Simulation summary

RaAg<sub>2</sub>GeS<sub>4</sub> [I-42m] was studied in HSE06 hybrid DFT, where its computed least direct gap equals 2.45 eV, its computed band gap with spin-orbit coupling equals 1.74 eV, its density equals 5.41 g/cm³ and its energy above competing phases equals -44 meV/atom.